Calculated properties

crystal & case & functional & remark & E$_{A}$ (Arrhenius) for volatile product desorption at 250 °C [eV] & log10 of the desorption rate constant of the gaseous product in s⁻¹ at 250 °C \\
\hline
a-HfO$_{2}$ (6.7 OH/nm²) & reaction [C4H9S]* + HfCpCl3 → Cl* + [C4H9S]Hf(C5H5)Cl2 (HfCpCl3 = trichloro(cyclopentadienyl)hafnium) at a full inhibitor layer of butanethiol (bound by BuSH + OH* → C4H9S* + H2O; 3.3 per nm²), lateral cell area 1.19 nm², under 10 Pa of gas & transition-state theory on HSE06-D3(BJ)//r2SCAN+rVV10 & not checked against measurements; in the adsorbed product the ligand only bridges to the surface; one patch of a glass that a learned potential made; with estimated vibrations & 0.93 & 10.9 \\